DFT results

compound	symmetry	method	bulk modulus [GPa]
hafnium technetium antimonide (HfTcSb)	I4/mmm	r2SCAN meta-GGA	125